Computed values

According to PET-OMat-S (machine-learned potential), Ti2VC2 (space group R-3m) has a shear modulus (VRH average) of 101.4 GPa, a VRH Young's modulus of 258.1 GPa, a c11 of 386.4 GPa, a c12 of 98.69 GPa, a c13 of 93.83 GPa and a c33 of 357.3 GPa.
At the DFT-r2SCAN level, RuMn (space group R-3m) (at the lattice parameters of NiMn) shows an average distance from each atom to its closest neighbor of 2.484 Å and a mean bond length between the Ru site and its 12 nearest neighbours of 2.624 Å.
At the r2SCAN+D3(BJ)-ATM level, Rb3LuCl6 (space group R-3) shows a conduction-band effective mass of 0.48 m₀.
At the DFT-PBEsol level, In2AlP2As (space group P3m1) shows a conduction-band effective mass of 0.07 m₀.
According to DFT-PBEsol, ordered Mg0.2Cd0.2Zn0.6Te (space group Imm2) has a volume of 30.2 Å3/atom.
According to DFT-PBEsol, TiPtSi (space group F-43m) has a calculated direct gap E_g,dir of 1.741 eV.
At the DFT-r2SCAN level, Cs2N3I (space group P4/mbm) shows a conduction-band effective mass of 0.65 m₀.
At the HSEsol level, CaAg2Se2 (space group P-3m1) shows a volume of 22.4 Å3/atom.
At the DFT-HSE06 level, Na3SH (space group Pm-3m) shows a formation energy from the elements of -0.72 eV atom⁻¹.
According to DFT-PBEsol, magnesium metaphosphate (space group P-31m) has a volume of 8.7 Å3/atom.
At the OFR2 level, ZrTa3C4 (space group Pm-3m) shows a N(E) within ~0.2 eV of E_F of 0.293 states/eV per atom.
According to DFT-r2SCAN, Au2ZnGeTe4 (space group I-4) (at the lattice parameters of Ag2ZnGeTe4) has an average distance from each atom to its closest neighbor of 2.689 Å and a mean bond length between the Au site and its 4 nearest neighbours of 2.748 Å.
According to DFT-r2SCAN, Cu2HgGeS2Te2 (space group Fmm2) ((010) biaxial strain, ε = +0.8%) has a maximum distance from Cu to its first-shell neighbors of 2.585 Å and an out-of-plane strain normal to (010) of -0.514 %.
At the SevenNet-0 (machine-learned potential) level, NaYBi2O6 (space group R3) shows a volume of 15.5 Å3/atom.
At the DFT-r2SCAN level, AlBP2 (space group Pmn21) (uniaxial [100] strain of +2.25%) shows a min. optical phonon freq. at Γ (imag. as negative) of 114.2 1/cm, a Tr(κ_L)/3 at 300 K of 58.16 W m-1 K-1 and an average κ_L at 300 K (isotopically pure) of 58.83 W m-1 K-1.
According to DFT-r2SCAN, ordered Mg0.2Cd0.2Zn0.6Se (space group Imm2) has a D_calc of 4.918 g cm⁻³, an average distance from each atom to its closest neighbor of 2.501 Å, a unit-cell parameter a of 4.097 Å, a b of 4.100 Å, a c-axis length of 29.26 Å and a mean bond length between the Se site and its 4 nearest neighbours of 2.519 Å.
According to vdW-DF-cx, copper germanium sulfide (space group Imm2) has a N(E) within ~0.2 eV of E_F of 0.086 states/eV per atom.
According to DFT-r2SCAN, CsKS (space group R-3m) (remark: without LO-TO splitting) has a top zone-centre optical mode of 181 1/cm.
At the DFT-PBEsol level, ordered Ba0.5Ca0.5Cu2Si2 (space group Cmmm) shows a volume of 17.0 Å3/atom.
According to PET-OMAD-S (machine-learned potential), MgY2In (space group Fm-3m) has a shear modulus (VRH average) of 21.02 GPa, a VRH Young's modulus of 55.33 GPa, a c11 of 57.20 GPa, a c12 of 46.60 GPa, a c44 of 47.62 GPa and a VRH Poisson's ratio of 0.316.
According to DFT-PBEsol, ordered AlP0.4As0.4Sb0.2 (space group I-4m2) (remark: doubtful) has a hole conductivity effective mass (directional harmonic mean) of 0.392 m₀.
According to PBEsol+DMFT, CoNi3Mn2 (space group P2/m) (remark: not the ground state) has a largest screened d-shell local moment in the paramagnetic phase of 3.015 μB and a largest instantaneous d-shell magnetic moment of 3.307 μB.
At the PET-MAD-S 1.6 (machine-learned potential) level, Sn2ZnSSe2 (space group P3m1) shows a volume of 30.9 Å3/atom.
According to MACE-MPA-0 (machine-learned potential), ZnHg3S2Se2 (space group C2) has a formation energy from the elements of -0.31 eV atom⁻¹.